First-principles data

* Ru2Si in Pnma, Ru(3d) photoemission peak, reference: ruthenium, in space group 194: DFT (r2SCAN) core-level binding energy referenced to the Fermi level 279.49 eV, ΔBE -0.51 eV, initial-state shift -0.59 eV, core-hole screening contribution to the binding energy shift 0.08 eV
* Hf5Al3N in P63/mcm, Al(2p) photoemission peak, reference: aluminium, in space group 225: DFT (r2SCAN) core-level binding energy referenced to the Fermi level 71.02 eV, ΔBE -1.68 eV, initial-state shift -1.81 eV, core-hole screening contribution to the binding energy shift 0.13 eV